LaRhGe3 in I4mm, (001) surface, slab: large | RPBE | RPBE E$_{ad}$(CO) -1.119 eV
rhombohedral AuAgPd$_{2}$ in R3m, (0001) face | RPBE | RPBE E$_{ad}$(CO) -0.08 eV | RPBE E$_{ad}$(COOH) 0.20 eV | RPBE adsorption energy difference (CO minus COOH) -0.28 eV
tetragonal Be$_{2}$AuRu in P4/mmm, (110) face | RPBE | RPBE E$_{ad}$(CO) -1.85 eV
orthorhombic RhTiSi in Pnma, (210) face | RPBE | RPBE E$_{ad}$(CO) -1.46 eV
tetragonal PbIn$_{6}$Pt$_{2}$Ce in I4/mmm, (001) face | RPBE | RPBE E$_{ad}$(CO) -0.83 eV | RPBE E$_{ad}$(COOH) -0.89 eV | RPBE adsorption energy difference (CO minus COOH) 0.06 eV
orthorhombic MoScSi in Pnma, (210) face, slab: large | RPBE | RPBE E$_{ad}$(CO) -1.861 eV
monoclinic Nb$_{5}$TiC$_{4}$ in C2/m, (10-2) face | RPBE | RPBE E$_{ad}$(CO) -3.71 eV
rhombohedral CuSiAsTe in R3m | RPBE | RPBE E$_{ad}$(CO) -0.55 eV
cubic Al$_{3}$Hf$_{3}$N in Fd-3m, (111) face | RPBE | RPBE E$_{ad}$(CO) -1.86 eV
Hf4AlSi in I422, (001) surface, slab: large | RPBE | RPBE E$_{ad}$(CO) -2.688 eV
ZrMoSb4 in Cm, (20-1) surface | RPBE | RPBE E$_{ad}$(CO) -1.01 eV
TiVO3 in R-3, (01-12) surface, slab: large | RPBE | RPBE E$_{ad}$(CO) -0.878 eV
orthorhombic ordered Sr$_{0.5}$Ca$_{0.5}$Ag in Pmma, (010) face, slab: large | RPBE | RPBE E$_{ad}$(CO) -0.65 eV
rhombohedral Zr$_{4}$CN$_{3}$ in R-3m, (01-18) face, slab: large | RPBE | RPBE E$_{ad}$(CO) -0.49 eV
tetragonal OsTaZr in P4/nmm, (001) face | RPBE | RPBE E$_{ad}$(CO) -3.43 eV
tetragonal Rh$_{2}$ThGe$_{2}$ in I4/mmm, (103) face | RPBE | RPBE E$_{ad}$(CO) -0.922 eV